Q: What does r2SCAN-L give for Ta₂B (I4/mcm) (+4.5% biaxial strain in the (001) plane)?
A: The reflectance at 589 nm is 51.88 %, the refractive index at 589 nm is 4.026, the extinction coefficient at 589 nm is 2.864, the refractive index at 193 nm is 2.520 and the extinction coefficient at 193 nm is 2.507.

Q: What does HSE06 give for BS (Fmm2)?
A: The reflectance at 589 nm is 17.89 %, the refractive index at 589 nm is 2.466, the extinction coefficient at 589 nm is 0.000, the refractive index at 193 nm is 4.024 and the extinction coefficient at 193 nm is 0.584.

Task: estimate the PBEsol result for ordered In₀.₃₇₅Ga₀.₆₂₅Sb₀.₆₂₅As₀.₃₇₅ (Pmm2).
Answer: reflectance at 589 nm 42.97 %, refractive index at 589 nm 4.093, extinction coefficient at 589 nm 1.664 and extinction coefficient at 193 nm 2.163

Task: estimate the SCAN result for V₂WC (Cmcm).
Answer: reflectance at 589 nm 57.59 %, refractive index at 589 nm 3.759, extinction coefficient at 589 nm 3.579, refractive index at 193 nm 1.770 and extinction coefficient at 193 nm 2.614